Calculated properties

monoclinic Ga₂O₃, (In_Ga–Oᵢ) defect complex, charge -1, spin 1/2, on the Ga site with 6 O at a mean 2.00 Å, about C1 symmetry, nucleus: Ga with 6 O at 1.85 to 2.10 Å, 3.36 Å from the atom with the most spin by DD-PBE0 on HSE06 geometries (remark: this charge is never the stable one) → quadrupole coupling eQVzz/h of ⁶⁹Ga -25.7 MHz, net spin on the atom (in its Voronoi cell) -0.002 electrons
wurtzite GaN (P6₃mc), (Fe_Ga–Sn_Ga) defect complex, charge 0, spin 2, about Cs symmetry, nucleus: Ga with 4 N at 1.90 to 1.97 Å, 3.2 Å from the atom with the most spin, mean of 2 alike by DD-PBE0 on HSE06 geometries → quadrupole coupling eQVzz/h of ⁶⁹Ga -11.9 MHz, net spin on the atom (in its Voronoi cell) 0.007 electrons